Calculated properties

- intermetallic PdNi2In (P4/mmm, No. 123): r2SCAN-L density of electronic states g(E) within roughly 0.2 eV on either side of the Fermi level 0.836 states/eV per atom, mean Fermi velocity ⟨vF⟩ 2.786 10⁵ m/s, spin polarisation near the Fermi level -63.45 %, largest atomic spin magnetic moment 0.353 Bohr magnetons
- Rb4Mg2SnSi (Amm2), on the lattice of Cs4Mg2SnSi: r2SCAN meta-GGA θD from the mean sound velocity 129.6 K
- magnesium zinc mercury selenide (MgZn2HgSe4) (Aem2, No. 39): PET-OMAD-S (machine-learned potential) formation enthalpy -0.68 eV/atom
- iridium cobalt silicide (IrCoSi4) (R-3m, No. 166): WC density of electronic states g(E) within roughly 0.4 eV on either side of the Fermi level 0.344 states/eV per atom